KGaGeO4 (space group I-4) by PBEsol+D3(BJ) -> effective mass of electrons 0.45 m₀
As2SSe2 (space group No. 12), P = 1 GPa by HSE06+D3(BJ) -> effective mass of electrons 0.16 m₀
Ba2ZnO3 (barium zinc oxide) (space group No. 71), +2% uniaxial deformation along [100] by MGGAC -> effective mass of electrons 0.63 m₀
Ca2Zr3O8 (calcium zirconium oxide) (space group No. 12) by PBEsol -> effective mass of electrons 1.04 m₀
C6H9N3S2 (space group No. 4) by rVV10 -> effective mass of electrons 1.94 m₀
Mg2Zn3Se2O3 (space group P1) by r²SCAN -> effective mass of electrons 0.20 m₀
AlInIr2Mg2Ti2 (space group No. 115), under biaxial strain of +1% in the (001) plane by LAK (remark: doubtful) -> effective mass of electrons 1.87 m₀
SnS2 (stannic sulfide), ultrathin sheet by PBEsol -> effective mass of electrons 0.37 m₀
Bi4Br3Ca4IO8 (space group No. 8), -1.5% biaxial strain parallel to (010), zero out-of-plane strain by PBEsol -> effective mass of electrons 0.62 m₀
AsS (space group C2/c), at 3 GPa by TASK (remark: doubtful) -> effective mass of electrons 0.68 m₀
4H-carborundum by LDA -> effective mass of electrons 0.36 m₀; vs measured: electron mass = 0.36 m_e (4H, conductivity)
ordered MgS0.2Se0.8 (space group No. 71) by MS2 (remark: doubtful) -> effective mass of electrons 0.30 m₀
Al7P4Sb3 (space group No. 146) by r²SCAN -> effective mass of electrons 0.32 m₀
ordered Cs0.5Rb1.5S (space group No. 115) by PBEsol -> effective mass of electrons 0.34 m₀
In2ScAl5N8 (space group Cm) by PBEsol -> effective mass of electrons 0.27 m₀
K2MnCl4Br2 (space group I4/mmm), +1.2% uniaxial strain along [001] by LDA -> effective mass of electrons 0.66 m₀
Y3Al3Ta2O14 (yttrium aluminum tantalum oxide) (space group No. 5) by r²SCAN -> effective mass of electrons 1.83 m₀
KRb5Au2Br4 (potassium rubidium gold bromide) (space group No. 12) by r2SCAN+SOC (remark: doubtful) -> effective mass of electrons 0.80 m₀
Ag3TiF7 (space group R3m) by PBEsol -> effective mass of electrons 0.64 m₀
LiLa2FeO6 (space group R-3) by LDA+U (remark: not the ground state) -> effective mass of electrons 1.39 m₀
K2CdSiS4 (space group I-42m) by PBEsol -> effective mass of electrons 0.29 m₀
Pb2MgZnS4 (lead magnesium zinc sulfide) (space group No. 25) by PBEsol -> effective mass of electrons 0.30 m₀
Pb3CdSe4 (lead cadmium selenide) (space group No. 38) by r2SCAN+rVV10 -> effective mass of electrons 0.15 m₀
Cl4H2Si2 (space group No. 14) by PBEsol+D3 (remark: doubtful) -> effective mass of electrons 1.30 m₀